Calculated properties

Formula; Symmetry; System; Theory; Remark; Result
cubic La2O3; -; platinum dopant on a lanthanum site (Pt_La), Wyckoff position 24d, coordinated by 6 O at an average distance of 2.45 Å; r²SCAN; -; "distance from the Pt atom to its nearest neighbour, O (charge -3) 2.00 Å; displacement of the Pt atom from the lattice site (charge -3) 1.73 Å"
rutile SnO2; P42/mnm; Pt on Sn's site; r²SCAN; this charge state isn't settled; "distance from the Pt atom to its nearest neighbour, O (charge +1) 1.97 Å; displacement of the Pt atom from the lattice site (charge +1) 0.00 Å; distance from the Pt atom to its nearest neighbour, O (charge 0) 2.02 Å; displacement of the Pt atom from the lattice site (charge 0) 0.00 Å"